First-principles data

Compound; Case; Functional; Remark; Result
CuGaSe2 (110) (I-42d) with a CuAu3 (110) (Pm-3m) overlayer; -; r2SCAN+rVV10 with HSE06 band edges; this method failed a lab check: a barrier's change between two metals on one substrate; "Schottky barrier Φn 0.66 eV; Schottky barrier Φp 0.70 eV"
Cr3Si on top of InP (110); -; r2SCAN with HSE06 band edges; "this method failed a lab check: a barrier's change between two contacts on one III–V crystal; this method failed a lab check: a barrier's change between two nitrides or other such compounds on Si or Ge"; "Schottky barrier Φn 0.40 eV; Schottky barrier Φp 0.94 eV"
CaZrO3 (010) (Pnma) with a HoMg (110) (Pm-3m) overlayer; -; r2SCAN+rVV10 with HSE06 band edges; "this method failed a lab check: a barrier's change between two metals on one substrate; 4f levels left out"; "Schottky barrier Φn 0.83 eV; Schottky barrier Φp 4.80 eV"
La4Ti3O12 (0001) (R-3) with a Ta3AlC2 (0001) (P63/mmc) overlayer; -; r2SCAN+rVV10 with HSE06 band edges; this method failed a lab check: a barrier's change between two metals on one substrate; "Schottky barrier Φn 0.30 eV; Schottky barrier Φp 4.20 eV"
Sb2Te3 monolayer supported on Ni (111); -; r2SCAN+rVV10 with HSE06 band edges; this method failed a lab check: a barrier's change between two contacts, against spectra; "Schottky barrier Φn -0.232 eV; Schottky barrier Φp 0.966 eV"
Co2Si on top of Si (100), with segregated Ti; -; r2SCAN with HSE06 band edges; this method failed its lab check; "Schottky barrier Φn 0.44 eV; Schottky barrier Φp 0.68 eV"
CaMg2Sb2 (0001) (P-3m1) with a TaSi2 (0001) (P6422) overlayer; -; r2SCAN+rVV10 with HSE06 band edges; this method failed a lab check: a barrier's change between two metals on one substrate; "Schottky barrier Φn 0.56 eV; Schottky barrier Φp 0.61 eV"
Fm-3m VN(100) on P4mm BaTiO3(100); -; r2SCAN+rVV10 with HSE06 band edges; this method failed a lab check: a barrier's change between two metals on one substrate; "Schottky barrier Φn 0.17 eV; Schottky barrier Φp 3.12 eV"
Lu3Si5 on top of AlSb (001); -; r2SCAN with HSE06 band edges; "this method failed a lab check: a barrier's change between two contacts on one III–V crystal; this method failed a lab check: a barrier's change between two nitrides or other such compounds on Si or Ge"; "Schottky barrier Φn 0.69 eV; Schottky barrier Φp 0.88 eV"
amorphous Be2Y2O5 in contact with WSe2 monolayer; -; r2SCAN with hybrid band edges; "a learned potential made the glass; this method failed its lab check"; "CBO (barrier for electrons) 2.853 eV; VBO (barrier for holes) 1.963 eV"
Ce(111) on K-ended KMgF3(001) (cubic perovskite structure); -; r2SCAN+rVV10 with HSE06 band edges; -; Schottky barrier Φn 2.51 eV
IrSi on top of c-BN (110); -; r2SCAN with HSE06 band edges; this method failed its lab check; "Schottky barrier Φn 3.36 eV; Schottky barrier Φp 2.42 eV"
Zr3Cu4Si2 on top of AlGaN2 (0001); -; r2SCAN with HSE06 band edges; this method failed its lab check; "Schottky barrier Φn 2.21 eV; Schottky barrier Φp 1.97 eV"
interfacial aluminum impurity on germanium lattice sites, NiGe(001) on Ge(001); 1.03×10¹⁴ per cm²; HSE; "the Fermi level reaches a band edge; this method puts another site lower; an idealized interface; the same calculation in r2SCAN failed its lab check"; "electron injection barrier at the contact 0.72 eV; p-type Schottky barrier height 0.02 eV"
SrBi2Ta2O9 (100) (Cmc21) with a Cr5B3 (001) (I4/mcm) overlayer; -; r2SCAN+rVV10 with HSE06 band edges; this method failed a lab check: a barrier's change between two metals on one substrate; "Schottky barrier Φn 1.39 eV; Schottky barrier Φp 2.34 eV"
CoAl on top of O-terminated diamond (110); -; r2SCAN with HSE06 band edges; this method failed its lab check; "Schottky barrier Φn 2.90 eV; Schottky barrier Φp 2.39 eV"
NiAl(110) on AlF3(01−12) (rhombohedral trifluoride structure); -; r2SCAN+rVV10 with HSE06 band edges; -; Schottky barrier Φn 2.06 eV
YIr on top of GaN (000-1); -; r2SCAN with HSE06 band edges; this method failed its lab check; "Schottky barrier Φn 1.07 eV; Schottky barrier Φp 2.08 eV"
Ga2O3 (0001) (R-3c) with a TaB2 (10-11) (P6/mmm) overlayer; -; r2SCAN+rVV10 with HSE06 band edges; this method failed a lab check: a barrier's change between two metals on one substrate; "Schottky barrier Φn 1.44 eV; Schottky barrier Φp 3.19 eV"
amorphous Lu2Ti2O7 in contact with GaN; -; r2SCAN with hybrid band edges; "a learned potential made the glass; this method failed a lab check: barrier for electrons"; CBO (barrier for electrons) 1.022 eV
In (101)/rock salt-type MgO (110) interface; -; r2SCAN+rVV10 with HSE06 band edges; -; Schottky barrier Φn 2.81 eV
amorphous Al0.8Si0.2O0.36N0.83 in contact with 4H-SiC; -; r2SCAN with hybrid band edges; "a learned potential made the glass; this method failed a lab check: barrier for electrons"; CBO (barrier for electrons) 0.695 eV
S_As at the Pt(001)/GaAs(001) interface; 1.56×10¹⁴ per cm²; HSE; "an idealized interface; the same calculation in r2SCAN failed its lab check on Si and Ge"; "electron injection barrier at the contact 0.62 eV; p-type Schottky barrier height 0.73 eV"
Au (001)/In2O3 (110) (bixbyite type) interface; -; r2SCAN+rVV10 with HSE06 band edges; -; Schottky barrier Φn 0.47 eV